Calculated properties

Within PBEsol ΔSCF on r²SCAN+rVV10 geometries, an N atom (in CH6AlN2; bonded to 2 H and N, and to Si of the surface) of the adsorbed product of the step O-AlMe2* + N2H4 → O-AlMe(NHNH2)* + CH4 (earlier: AlMe3 monomer binds at O-H and loses Me as CH4) on α-cristobalite SiO2(101) slab with single (Q3) silanols at a coverage of 4.9 nm⁻² (surface coverage 0.61 nm⁻²) (remark: not checked against measurements; the product may have lower forms) is found to have a core-level N 1s binding-energy shift (relative to N bonded to 2 H and N in gaseous N2H4) of 1.14 eV.
Within PBEsol ΔSCF on r²SCAN+rVV10 geometries, an N atom (in C5H16NSi2; bonded to H and 2 Si, and to Si of the surface; donating an H bond to N) of reacted SiMe3(NHSiMe3) (split into C5H16NSi2 (on N and Si) and CH3 (on Si)) on bare β-Si3N4(0001) (coverage 0.67 per nm²) (remark: not checked against measurements; the surface is metastable, as it has a lower form; other products may be lower) is found to have a core-level N 1s binding-energy shift (relative to N bonded to H and 2 Si in gaseous SiMe3(NHSiMe3)) of 1.37 eV.
An N atom (bonded to 2 C and Zr, and to W of the surface; one of 3 alike) of intact adsorbed Zr(NMe2)4 on bare W(110) surface (surface coverage 0.88 nm⁻²) was studied in RPBE ΔSCF on r²SCAN+rVV10 geometries (remark: not checked against measurements; at best metastable, as a reacted form is lower), where its core-level N 1s binding-energy shift (relative to N bonded to 2 C and Zr in gaseous Zr(NMe2)4, after adding the adsorbate-free surface's work function) equals 0.55 eV.
Within r²SCAN ΔSCF on HSE06 geometries, an added N atom (bonded to 1 H at 1.02 Å and 2 Si at 1.69 to 1.74 Å; 0.2 Å into the amorphous Si4O5N2 from the interface) at an O vacancy with added NH (charge 0; 0.2 Å into the amorphous Si4O5N2 from the interface) in a stack of Si4O5N2/Si(001) interface (remark: atoms' shifts narrowly missed their lab check; one small model of the interface) is found to have a core-level N 1s binding-energy shift (relative to the mean line inside the amorphous Si4O5N2 without the defect) of -0.58 eV.
An N atom (bonded to 3 Ga at 1.84 to 1.85 Å; 2.2 Å from the defect's centre; 3.5 Å into the GaN from the interface at the N face (000-1) of GaN) at a Ga vacancy (charge -3; 4.2 Å into the GaN from the interface at the N face (000-1) of GaN) in a stack of Al2O3/GaN(0001) interface was studied in PBEsol ΔSCF on HSE06 geometries (remark: atoms' shifts narrowly missed their lab check; one small model of the interface; the glass has partly ordered), where its core-level N 1s binding-energy shift (relative to the same atom without the defect) equals -2.38 eV, its initial-state part of the N 1s shift (relative to the same atom without the defect) equals -2.43 eV and its final-state (screening) part of the N 1s shift (relative to the same atom without the defect) equals 0.05 eV.
Within HSE06 ΔSCF on r²SCAN geometries, N on Se's site next to Re on W's site in 2H-WSe2 (P63/mmc) (2H polytype, at the measured lattice, charge 0, atom: N with 2 W at 2.02 Å and 1 Re at 2.03 Å, part of the defect) (remark: such values missed their lab check) is found to have a core-level N 1s binding-energy shift (relative to N on Se's site at charge -1) of 0.59 eV.
An N atom (bonded to 1 N at 1.41 Å and 4 Ti at 2.02 to 2.26 Å; 2.7 Å from the defect's centre; in the electrode's outer plane) at interstitial O (2.3 Å into the electrode from the electrode's outer plane) in a stack of amorphous ZrO2 sandwiched between TiN(001) electrodes with 5.2 additional O atoms/nm² was studied in r²SCAN ΔSCF (remark: atoms' shifts narrowly missed their lab check; one small model of the interface; includes a wider rearrangement of the stack; atoms move off their sites), where its core-level N 1s binding-energy shift (relative to the same atom without the defect) equals 1.14 eV.
An N atom (bonded to 2 C and Si; one of 2 alike) of intact adsorbed SiH(NMe2)3 on clean (110) surface of GaAs (surface coverage 0.74 nm⁻²) was studied in PBEsol ΔSCF on r²SCAN+rVV10 geometries (remark: not checked against measurements), where its core-level N 1s binding-energy shift (relative to N bonded to 2 C and Si in gaseous SiH(NMe2)3) equals 0.19 eV.
Within r²SCAN ΔSCF on r²SCAN+rVV10 geometries, an N atom (bonded to 2 C and Sn; N-C 1.44 to 1.45 Å, N-Sn 2.08 Å) of intact adsorbed Sn(NMe2)4 on hydroxylated monoclinic HfO2(-111), with 2.3 terminal OH and 2.3 bridging OH per nm² (coverage 0.76 per nm²) (remark: not checked against measurements; at best metastable, as a reacted form is lower) is found to have a core-level N 1s binding-energy shift (relative to N bonded to 2 C and Sn in gaseous Sn(NMe2)4) of -1.05 eV, an initial-state part of the N 1s shift (relative to N bonded to 2 C and Sn in gaseous Sn(NMe2)4) of -0.16 eV and a final-state (screening) part of the N 1s shift (relative to N bonded to 2 C and Sn in gaseous Sn(NMe2)4) of -0.89 eV.
An N atom (in C2H6N; bonded to 2 C, and to Ti of the surface) of reacted Hf(NMe2)4 (split into C6H18HfN3 (on O and Ti) and C2H6N (on Ti)) on bare rutile TiO2(110) (coverage 0.87 per nm²) was studied in r²SCAN ΔSCF on r²SCAN+rVV10 geometries (remark: not checked against measurements; other products may be lower), where its core-level N 1s binding-energy shift (relative to N bonded to 2 C and Hf in gaseous Hf(NMe2)4) equals 0.73 eV, its initial-state part of the N 1s shift (relative to N bonded to 2 C and Hf in gaseous Hf(NMe2)4) equals 2.41 eV and its final-state (screening) part of the N 1s shift (relative to N bonded to 2 C and Hf in gaseous Hf(NMe2)4) equals -1.68 eV.
An N atom (bonded to 2 H and C, and to Ga of the surface) of intact adsorbed aniline on clean (110) surface of In0.5Ga0.5As (surface coverage 0.69 nm⁻²) was studied in PBEsol ΔSCF on r²SCAN+rVV10 geometries (remark: not checked against measurements; the alloy is an ordered stand-in), where its core-level N 1s binding-energy shift (relative to N bonded to 2 H and C in gaseous aniline) equals -0.10 eV.
Within HSE06 ΔSCF, an N atom (bonded to 3 Si at 1.70 to 1.78 Å; 1.8 Å from the defect's centre; 3.7 Å into the amorphous Si3N4 from the interface at the N face (000-1) of GaN) at a Si dangling bond (backed by three N) (charge 0; spin moment 1 μB; 5.1 Å into the amorphous Si3N4 from the interface at the N face (000-1) of GaN) in a stack of Si3N4 on polar-face GaN (remark: atoms' shifts narrowly missed their lab check; one small model of the interface; the mean of any spin-split line) is found to have a core-level N 1s binding-energy shift (relative to the same atom without the defect) of -0.05 eV.
An N atom (bonded to 1 Ge at 1.92 Å and 3 Ga at 1.96 to 2.02 Å; bonded to the added Ge; 1.5 Å into the GaN from the interface at the Ga face (0001) of GaN) at a Ga dangling bond (backed by three N) with Ge in place of the Ga (charge +1; spin moment 1 μB; 0.9 Å into the GaN from the interface at the Ga face (0001) of GaN) in a stack of Al2SiO5/GaN(0001) interface was studied in r²SCAN ΔSCF on HSE06 geometries (remark: atoms' shifts narrowly missed their lab check; one small model of the interface; the mean of any spin-split line), where its core-level N 1s binding-energy shift (relative to the same atom without the defect) equals 1.01 eV.
Within RPBE ΔSCF on r²SCAN+rVV10 geometries, an N atom (in C8H24N4Ta; bonded to 2 C and Ta, and to Mo of the surface; one of 3 alike) of the adsorbed product of the step Ta(NMe2)5 → Ta(NMe2)4* + NMe2* on bare Mo(110) surface (surface coverage 0.89 nm⁻²) (remark: not checked against measurements; the product may have lower forms) is found to have a core-level N 1s binding-energy shift (relative to N bonded to 2 C and Ta in gaseous Ta(NMe2)5, a mean over 5 such atoms, after adding the adsorbate-free surface's work function) of 0.80 eV.
Within HSE06 ΔSCF on r²SCAN+rVV10 geometries, an N atom (in C4H11N2Zr; bonded to 2 C and Zr) of the adsorbed product of the step O-Zr(NMe2)3* → O-Zr(NMe2)(NMeCH2)* + HNMe2 (earlier: Zr(NMe2)4 binds at O-H and loses NMe2 as HNMe2) on hydroxylated monoclinic ZrO2(-111) surface (4.5 bridging OH/nm²) (surface coverage 0.75 nm⁻²) (remark: not checked against measurements; the product may have lower forms) is found to have a core-level N 1s binding-energy shift (relative to N bonded to 2 C and Zr in gaseous Zr(NMe2)4) of -0.93 eV.
An N atom (in C12H35HfN4; bonded to 2 C and Hf) of reacted Hf(NEtMe)4 (turned into C12H35HfN4 (with H3 from the slab, on O)) on TiN(111), with a full layer of O in the places of the next N, and H on one O in three (coverage 0.62 per nm²) was studied in PBEsol ΔSCF on r²SCAN+rVV10 geometries (remark: not checked against measurements; an idealized termination; other products may be lower; the hole is probably overscreened in this small cell; a charge-transfer final state, so the main line may lie higher), where its core-level N 1s binding-energy shift (relative to N bonded to 2 C and Hf in gaseous Hf(NEtMe)4, after adding the adsorbate-free surface's work function) equals 0.21 eV.